Simulation summary

compound	system	method	remark	result
nitrogen incorporated in place of oxygen in an amorphous oxide of In, Ga and Zn in the atomic ratio 3:2:1	at an O site originally bonded to Ga at 1.85 Å, Ga at 1.88 Å, In at 2.20 Å	HSE06 hybrid DFT	a learned potential made the glass; not checked against measurements, and a related check on crystals missed; one site in one model	incorporation energy of ½N2 into the O vacancy (initial charge 0, final charge -1, Fermi energy at the CBM, negative if exothermic) 0.15 eV; incorporation energy of ½N2 into the O vacancy (initial charge +2, final charge -1, Fermi energy at the CBM, negative if exothermic) 0.90 eV
substitutional nitrogen impurity (N_O) in amorphous Ga2O3	at an O site originally bonded to Ga at 1.82 Å, Ga at 1.87 Å, Ga at 2.16 Å	HSE06 hybrid DFT	a learned potential made the glass; not checked against measurements, and a related check on crystals missed; one site in one model	incorporation energy of ½N2 into the O vacancy (initial charge 0, final charge -1, Fermi energy at the CBM, negative if exothermic) -0.83 eV; incorporation energy of ½N2 into the O vacancy (initial charge +2, final charge -1, Fermi energy at the CBM, negative if exothermic) -2.15 eV
fluorine incorporated in place of oxygen in an amorphous oxide of In, Ga and Zn in the atomic ratio 4:1:1	at an O site originally bonded to Ga at 1.98 Å, In at 2.11 Å, In at 2.23 Å, In at 2.43 Å	DD-PBE0	a learned potential made the glass; not checked against measurements; one site in one model	incorporation energy of ½F2 into the O vacancy (initial charge +2, final charge +1, Fermi energy at the CBM, negative if exothermic) -4.60 eV
F on O's site in amorphous In-Ga-Zn oxide (In:Ga:Zn = 1:3:2)	at an O site originally bonded to Ga at 1.82 Å, Zn at 1.99 Å, Zn at 2.00 Å, Zn at 2.02 Å	HSE06 hybrid DFT	a learned potential made the glass; not checked against measurements; one site in one model	incorporation energy of ½F2 into the O vacancy (initial charge 0, final charge +1, Fermi energy at the CBM, negative if exothermic) -4.23 eV; incorporation energy of ½F2 into the O vacancy (initial charge +2, final charge +1, Fermi energy at the CBM, negative if exothermic) -4.62 eV
Cl on O's site in amorphous InGaZnO4 (cooled at 3 K/ps)	at an O site originally bonded to Zn at 1.98 Å, In at 2.15 Å, In at 2.17 Å, In at 2.19 Å	HSE06 hybrid DFT	a learned potential made the glass; not checked against measurements; one site in one model	incorporation energy of ½Cl2 into the O vacancy (initial charge 0, final charge +1, Fermi energy at the CBM, negative if exothermic) -1.86 eV; incorporation energy of ½Cl2 into the O vacancy (initial charge +2, final charge +1, Fermi energy at the CBM, negative if exothermic) -1.26 eV
chlorine incorporated in place of oxygen in an amorphous oxide of In, Ga and Zn in the atomic ratio 2:1:1	at an O site originally bonded to Zn at 1.94 Å, In at 2.12 Å, In at 2.14 Å, In at 2.19 Å	HISS	a learned potential made the glass; not checked against measurements; one site in one model; includes a lasting rearrangement of the glass	incorporation energy of ½Cl2 into the O vacancy (initial charge 0, final charge +1, Fermi energy at the CBM, negative if exothermic) -1.60 eV; incorporation energy of ½Cl2 into the O vacancy (initial charge +2, final charge +1, Fermi energy at the CBM, negative if exothermic) -2.56 eV
fluorine incorporated in place of oxygen in an amorphous oxide of In, Ga and Zn in the atomic ratio 3:1:1	at an O site originally bonded to Ga at 2.00 Å, In at 2.19 Å, In at 2.32 Å, In at 2.34 Å	HISS	a learned potential made the glass; not checked against measurements; one site in one model	incorporation energy of ½F2 into the O vacancy (initial charge 0, final charge +1, Fermi energy at the CBM, negative if exothermic) -5.79 eV; incorporation energy of ½F2 into the O vacancy (initial charge +2, final charge +1, Fermi energy at the CBM, negative if exothermic) -5.57 eV
substitutional N on the O site in amorphous In-Ga-O (In:Ga = 3:1)	at an O site originally bonded to In at 2.13 Å, In at 2.21 Å, In at 2.31 Å, In at 2.64 Å	DD-PBE0	a learned potential made the glass; not checked against measurements, and a related check on crystals missed; one site in one model	incorporation energy of ½N2 into the O vacancy (initial charge 0, final charge -1, Fermi energy at the CBM, negative if exothermic) 0.60 eV; incorporation energy of ½N2 into the O vacancy (initial charge +2, final charge -1, Fermi energy at the CBM, negative if exothermic) 1.19 eV